compound  case  method  remark  result
bare tetragonal SrTiO3(001), SrO-ended  ordered monolayer of the phosphonic acid C18H39O3P (R-PO(OH)2 → RPO3H* + H*, R = octadecyl, H* on a surface anion), 4.95 molecules per nm², 3 per cell  optB88-vdW on rev-vdW-DF2 geometries  not checked against measurements  grafting energy per molecule from the vapour onto the ungrafted surface (favourable when negative) -4.98 eV
Ni(111) (clean surface)  ordered monolayer of the phosphonic acid C18H39O3P (R-PO(OH)2 → RPO3* + H2, R = octadecyl), 3.85 molecules per nm², 1 per cell  optB88-vdW on rev-vdW-DF2 geometries  not checked against measurements  grafting energy per molecule from the vapour onto the ungrafted surface (favourable when negative) -2.55 eV
bare wurtzite ZnO(10-10)  ordered monolayer of the thiol C6H6S (R-SH → RS* + H*, R = phenyl, H* on a surface anion), 3.98 molecules per nm², 2 per cell  BEEF-vdW on rev-vdW-DF2 geometries  not checked against measurements  grafting energy per molecule from the vapour onto the ungrafted surface (favourable when negative) -1.88 eV
bare Pt(111)  ordered monolayer of the carboxylic acid C7H5F9O2 (R-COOH → RCOO* + ½ H2, R = 1H,1H,2H,2H-perfluorohexyl), 2.5 molecules per nm², 1 per cell  r²SCAN+rVV10 on rev-vdW-DF2 geometries  not checked against measurements  grafting energy per molecule from the vapour onto the ungrafted surface (favourable when negative) -0.96 eV; work function of the unfunctionalized surface 5.83 eV
bare Al(111)  ordered monolayer of the phosphonic acid C8H19O3P (R-PO(OH)2 → RPO3H* + ½ H2, R = octyl), 3.63 molecules per nm², 1 per cell  optB88-vdW on rev-vdW-DF2 geometries  not checked against measurements; a thicker slab binds a little more weakly  grafting energy per molecule from the vapour onto the ungrafted surface (favourable when negative) -3.53 eV
unpassivated (110) face of rutile-structured TiO<sub>2</sub>  ordered monolayer of the carboxylic acid C12H25NO2 (R-COOH → RCOO* + H*, R = 11-aminoundecyl, H* on a surface anion), 5.23 molecules per nm², 2 per cell  BEEF-vdW on rev-vdW-DF2 geometries  not checked against measurements; sensitive to the slab's thickness; not every molecule is bonded to the surface; protons moved, so the layer isn't quite the equation's product  grafting energy per molecule from the vapour onto the ungrafted surface (favourable when negative) -1.68 eV
Ag(111) (clean surface)  ordered monolayer of the phosphonic acid C11H26NO3P (R-PO(OH)2 → RPO3H* + ½ H2, R = 11-aminoundecyl), 3.47 molecules per nm², 1 per cell  rev-vdW-DF2  not checked against measurements  grafting energy per molecule from the vapour onto the ungrafted surface (favourable when negative) -1.99 eV; grafting energy per unit area from the vapour onto the ungrafted surface (negative = favourable) -6.9 eV/nm²; work function of the unfunctionalized surface 4.81 eV
bare AlN(10-10)  ordered monolayer of C6H6O (R-OH → RO* + H*, R = phenyl, H* on a surface anion), 3.24 molecules per nm², 1 per cell  r²SCAN+rVV10 on rev-vdW-DF2 geometries  not checked against measurements  grafting energy per molecule from the vapour onto the ungrafted surface (favourable when negative) -4.17 eV
clean (110) facet of NiAl  ordered monolayer of the carboxylic acid C12H24O3 (R-COOH → RCOO* + ½ H2, R = 11-hydroxyundecyl), 4.33 molecules per nm², 1 per cell  r²SCAN+rVV10 on rev-vdW-DF2 geometries  not checked against measurements  grafting energy per molecule from the vapour onto the ungrafted surface (favourable when negative) -2.45 eV; work function of the unfunctionalized surface 4.90 eV
clean (10-10) facet of GaN  ordered monolayer of the phosphonic acid C10H6F17O3P (R-PO(OH)2 → RPO3H* + H*, R = 1H,1H,2H,2H-perfluorodecyl, H* on a surface anion), 2.43 molecules per nm², 2 per cell  r²SCAN+rVV10 on rev-vdW-DF2 geometries  not checked against measurements; protons moved, so the layer isn't quite the equation's product  grafting energy per molecule from the vapour onto the ungrafted surface (favourable when negative) -6.27 eV